Task: estimate the HSE06 result for a neutral Ca vacancy defect (VCa) in AuPd₃Ca₂Si₄ (No. 115) (cell size N_atoms = 40).
Answer: density of states N(E) averaged over approximately E_F ± 0.4 eV 0.397 states/eV per atom

Task: estimate the TASK result for Zn₄Pd₂Y (No. 136).
Answer: density of states N(E) averaged over approximately E_F ± 0.4 eV 0.318 states/eV per atom

Task: estimate the LDA result for a neutral Al-on-vanadium antisite defect (Al_V) in Al₃V₂ (No. 12) (cell size N_atoms = 30).
Answer: density of states N(E) averaged over approximately E_F ± 0.4 eV 0.521 states/eV per atom

Q: What does HSE06 give for a neutral Sr vacancy defect (VSr) in Rh₄SrSi₃ (No. 123) (cell size N_atoms = 32)?
A: The density of states N(E) averaged over approximately E_F ± 0.4 eV is 0.281 states/eV per atom.